Computed values

TmErK2Te4 (P2/m) by r²SCAN+rVV10 => n(K 3p) per atom summed over filled states 6.0, K 3p-band center vs. VBM (occupied states) -13.89 eV, n(Er 5d) per atom summed over filled states 1.8, n(Tm 5d) per atom summed over filled states 1.8, n(Te 5s) per atom summed over filled states 1.7, Te 5s-band center vs. VBM (occupied states) -10.25 eV
IrRhHfY (F-43m) by r²SCAN => n(Ir 5d) per atom summed over filled states 8.0, centre of gravity of the occupied Ir 5d states with respect to the Fermi energy -3.29 eV
PdFeSc2C (P4/mmm) by r²SCAN => n(C 2p) per atom summed over filled states 3.6, centre of gravity of the occupied C 2p states with respect to the Fermi energy -3.42 eV
C24H28N2O6 (P-1) by r²SCAN+rVV10 => n(C 2p) per atom summed over filled states 2.8, C 2p-band center vs. VBM (occupied states) -5.49 eV, n(H 1s) per atom summed over filled states 0.6, H 1s-band center vs. VBM (occupied states) -6.49 eV, n(O 2p) per atom summed over filled states 4.6, O 2p-band center vs. VBM (occupied states) -4.75 eV
TlPbMnCl5 (C2/c) by r²SCAN+U+rVV10 => n(Tl 6s) per atom summed over filled states 2.0, Tl 6s-band center vs. VBM (occupied states) -3.02 eV, n(Tl 6p) per atom summed over filled states 0.7, n(Pb 6s) per atom summed over filled states 2.0, Pb 6s-band center vs. VBM (occupied states) -5.87 eV, n(Pb 6p) per atom summed over filled states 1.2
NiP3O9 (Pccn) by r²SCAN+U => n(Ni 3d) per atom summed over filled states 8.0, Ni 3d-band center vs. VBM (occupied states) -3.06 eV, n(P 3p) per atom summed over filled states 1.1, P 3p-band center vs. VBM (occupied states) -5.97 eV, n(O 2p) per atom summed over filled states 5.0, O 2p-band center vs. VBM (occupied states) -3.24 eV
Nb6VAl (Cmmm) by r²SCAN => n(Nb 4d) per atom summed over filled states 4.3, centre of gravity of the occupied Nb 4d states with respect to the Fermi energy -1.82 eV, n(V 3d) per atom summed over filled states 3.8, centre of gravity of the occupied V 3d states with respect to the Fermi energy -1.34 eV, n(Al 3p) per atom summed over filled states 2.3, centre of gravity of the occupied Al 3p states with respect to the Fermi energy -2.53 eV
AgCu3 (P-1) by r²SCAN => n(Cu 3d) per atom summed over filled states 9.8, centre of gravity of the occupied Cu 3d states with respect to the Fermi energy -2.82 eV, n(Ag 4d) per atom summed over filled states 9.8, centre of gravity of the occupied Ag 4d states with respect to the Fermi energy -5.33 eV